compound, symmetry, case, functional, density of states within about 0.4 eV of the Fermi level [states/eV per atom]
NaLaNiCuAs2, P3m1, 1 + 1 superlattice, r2SCAN+rVV10, 0.526